At the transition-state theory on optB88-vdW//r2SCAN+rVV10 level, the reaction [C2H3O2]* + Ru(chd)(CO)3 → [C2H3O2]Ru(chd)(CO)2* + CO (Ru(chd)(CO)3 = tricarbonyl(1,3-cyclohexadiene)ruthenium) at a full inhibitor layer of acetic acid (bound by AcOH + OH* → C2H3O2* + H2O; 3.4 per nm²), less one molecule per cell, on amorphous SiO$_2$ surface bearing 4.1 OH groups per nm² (1.45 nm² cell, gas at 10 Pa) (remark: not checked against measurements; from a constrained structure, not a true saddle; one patch of a glass that a learned potential made; the slab has a lower form; with estimated vibrations) shows a log10 of the net rate per site in s⁻¹ at 150 °C, ignoring competing reactions of -10.9, a log10 of the net rate per site in s⁻¹ at 250 °C, ignoring competing reactions of -8.8 and a log10 of the net rate per site in s⁻¹ at 350 °C, ignoring competing reactions of -7.4.

According to rev-vdW-DF2//r2SCAN+rVV10, the reaction Mo(cht)(CO)3 → Mo(cht)(CO)2* + CO* (Mo(cht)(CO)3 = tricarbonyl(cycloheptatriene)molybdenum) at a full inhibitor layer of butylphosphonic acid (bound by BuPO3H2 → PC4H10O3* + ½ H2; 5.9 per nm²) on Mo (110), bare (1.54 nm² cell) (remark: not checked against measurements; a structure isn't fully relaxed; a surface atom is drawn up, over an unknown barrier; from a constrained structure, not a true saddle) has an E$_{TS}$ − E(separated reactants) of 5.60 eV, a barrier height measured from the adsorbed state of 6.03 eV and a ΔE$_{TS}$ = E$_{TS}$(with inhibitor) − E$_{TS}$(without inhibitor), best site on each surface of 10.54 eV.

According to DD-PBE0 on HSE06 geometries, the $\mathrm{H_{i}}$–$\mathrm{H_{i}}$ complex in 4H-silicon carbide (4H polytype, charge -1, spin 1/2, about C1 symmetry, nucleus: C with 4 Si at 1.86 to 1.90 Å and 1 H at 2.00 Å, 2.0 Å from the atom with the most spin) (remark: this charge is never the stable one) has a ¹³C isotropic hyperfine parameter a$_{iso}$ of 21.1 MHz, a dipolar ¹³C hyperfine coupling constant T (A∥ = a$_{iso}$ + 2T) of 6.21 MHz and a spin density integrated over the atom's Voronoi cell of 0.057 electrons.

According to PBE0-D3(BJ)//ωB97X-D3(BJ), the gas-phase reaction HfCl4 + SiH3OSiOSiH3 → Hf(SiCl(OSiH3)2)Cl3 (second reactant: a molecular model of a twofold Si, which is a silylene; surface modeled: silica) (remark: not checked against measurements) has a 298 K enthalpy of the transition structure for elementary step 2 of 2 on the singlet PES relative to infinitely separated reactants of -53.7 kJ/mol.